DFT results

compound, symmetry, system, theory, remark, result
Ga7 Ti1, No. 225, "ε_biax = +1% in the (001) plane, all other strains zero", MACE-MPA-0 (machine-learned potential), -, strain energy per atom 1.680 meV/atom; mean in-plane stress σ∥ (positive = tensile) 1.535 GPa
Na1 P2 Tl1 Zn2, No. 164, -, r2SCAN, -, heat of formation -0.35 eV per atom
ordered GeSe0.25Te0.75, No. 6, -, PET-MAD-S 1.6 (machine-learned potential), -, mean atomic volume 27.0 Å³ per atom
In2Zn2O5, P-3m1, on the lattice of Sc2Zn2O5, rev-vdW-DF2, -, electron effective mass 0.19 m0
Sr2W3O8, C2/m, -, vdW-DF-cx, -, average DOS within approximately ±0.4 eV of the Fermi level 0.144 states/eV per atom
Ca1 Pb1 Sr1, No. 62, under +2.4% shear between [010] and [001], PBEsol, doubtful: the gap is so narrow that the bands may be inverted, electron effective mass 0.15 m0
CuInSe2, R-3m, -, LDA, -, average DOS within approximately ±0.4 eV of the Fermi level 0.441 states/eV per atom
Cu1 Ni3 S4, No. 215, -, WC, -, average DOS within approximately ±0.2 eV of the Fermi level 0.933 states/eV per atom
Fe1 Ir1 Si2 Y1, No. 119, "biaxial ε∥ = +1%, (001) plane", PBEsol, -, average DOS within approximately ±0.2 eV of the Fermi level 0.436 states/eV per atom; strain energy per atom 3.087 meV/atom; mean in-plane stress σ∥ (positive = tensile) 3.256 GPa
Al2 As1 N1, No. 166, -, r2SCAN+D4, doubtful: it includes the strain energy of another functional's geometry, heat of formation -0.24 eV per atom
La7 O12 Y1, No. 6, at a pressure of 3 GPa, PBEsol, -, mean atomic volume 14.7 Å³ per atom
Al1 Cl1 O1, -, "atomically thin sheet, keeping the VOCl lattice", LDA, -, calculated band gap 5.01 eV
Cu1 Pt2 Zn1, No. 47, -, PBEsol, -, mean atomic volume 13.6 Å³ per atom
Al5 As3 In1 Sb3, No. 156, -, MS2, doubtful: it includes the strain energy of another functional's geometry, heat of formation -0.32 eV per atom
C1 F1 N1, No. 44, -, r2SCAN+D3(BJ), -, electron effective mass 0.77 m0
P3 S2 Se4 Sn6, No. 12, -, BEEF-vdW, -, average DOS within approximately ±0.4 eV of the Fermi level 0.238 states/eV per atom
C1 Sn1, No. 44, -, rev-vdW-DF2, -, average DOS within approximately ±0.2 eV of the Fermi level 0.240 states/eV per atom
Co1 Rh5 Sn4 Y4, No. 6, keeping the Sc4CoRh5Sn4 lattice, r2SCAN, "doubtful: the average over energy may be far from the value at the Fermi level itself, and can even change the other way", average DOS within approximately ±0.4 eV of the Fermi level 0.511 states/eV per atom
MoBO4, I-4, -, r2SCAN, -, calculated band gap 0.72 eV
F6 K1 Sb1, No. 225, uniaxial strain ε = +1.5% along [001], r2SCAN, -, strain energy per atom 0.252 meV/atom; uniaxial stress (tension positive) 0.620 GPa
Ni1 Pt3 Si8, No. 221, -, r2SCAN, -, average DOS within approximately ±0.4 eV of the Fermi level 0.260 states/eV per atom
Sr2CN2H2, No. 164, -, PET-MAD-S 1.6 (machine-learned potential), -, modulus of rigidity (Hill average) 19.16 GPa; E_VRH 50.69 GPa; elastic modulus C11 80.58 GPa; elastic modulus C12 23.57 GPa; elastic modulus C13 30.53 GPa; elastic modulus C33 104.4 GPa
In3 N2 Sb1, No. 157, -, HSE06, -, average DOS within approximately ±0.4 eV of the Fermi level 0.153 states/eV per atom
C4H4AlI3N2, No. 2, -, HSE06+D3(BJ), doubtful: it includes the strain energy of another functional's geometry, heat of formation -0.33 eV per atom